- RhPd2Pt [P63/mmc]: r2SCAN bare Drude plasma energy 6.10 eV, minimum unscreened ħω_p over polarizations 3.83 eV, quasi-static Q_LSPR (−ε_1/ε_2) at 633 nm 1.0, solar absorptance α_s (opaque) 21 %, daylight transmittance of a 10 nm film 18 %, width of the photon-energy range with hyperbolic dispersion 0.00 eV